| compound | system | theory | mean Pd-N bond length [Å] | shortest intermolecular H-H contact [Å] | shortest intermolecular C-H contact [Å] | shortest intermolecular C-C contact [Å] |
|---|---|---|---|---|---|---|
| solid Pd(C11H21N2)2 (C11H21N2 has SMILES CC(=CC(C)=NC(C)C)[N-]C(C)C) | molecular crystal, space group P-1, 2 formula units per primitive cell | rev-vdW-DF2 | 2.052 | 2.19 | 2.80 | 3.59 |